DFT results

compound; system; functional; remark; result
one HF molecule on free-standing monolayer h-BN with a four-atom pore (one N and its three nearest neighbours) whose 6 edge atoms are each terminated by one H; transition-state structure for through-plane transport; r2SCAN+rVV10; -; calculated gap between the filled and empty levels at Γ (in a periodic sheet of 74 atoms) 4.99 eV
one HCl molecule on free-standing monolayer 1H-MoS2 with a vacancy of one Mo and all its six S neighbours; in the van der Waals well; r2SCAN+rVV10; the molecule can also react with the sheet; calculated gap between the filled and empty levels at Γ (in a periodic sheet of 74 atoms) 0.26 eV
one O2 molecule on defect-free suspended single-layer InSe; chemisorbed in dissociated form; HSE06-D3(BJ) on r2SCAN+rVV10 geometries; "bonds of the sheet break open; one such state, which may not be the lowest"; calculated gap between the filled and empty levels at Γ (in a periodic sheet of 64 atoms) 2.43 eV
lone C atom on monolayer h-BN (free-standing) with an SW (5-7-7-5) defect; deposited from above, landing site, relaxed defect's faces inequivalent (one called upper); r2SCAN+rVV10; "bonds of the sheet break open; the atom heals the defect"; calculated gap between the filled and empty levels at Γ (in a periodic sheet of 72 atoms) 1.28 eV